DFT results

| Formula | Space group | Case | Theory | Remark | Cell volume per atom [Å³/atom] |
|---|---|---|---|---|---|
| rhombohedral intermetallic Ca2TiRh3 | No. 166 | +3.6% biaxial strain in the (11-20) plane | PET-MAD-S 1.6 (machine-learned potential) | - | 19 |
| tetragonal intermetallic MgPd2Ag | No. 123 | - | MS1 | doubtful: it relaxed to a cell whose proportions differ from the given one's by over 8% | 16 |
| sigma-phase Ta2Al | - | +2.4% biaxial strain in the (001) plane | DFT-PBEsol | - | 17 |
| YSc2GaC | P4/mmm | - | DFT-HSE06 | - | 19 |